formula; space group; system; functional; N(E) within ~0.2 eV of E_F [states/eV per atom]; energy difference ΔE with respect to the unstrained lattice [meV/atom]; average in-plane normal stress (+ tensile, − compressive) [GPa]
PbAlZn₄Y₄; P4/m; -2.4% (100) biaxial strain, out-of-plane dimension fixed; r2SCAN meta-GGA; 0.559; 14.70; -4.595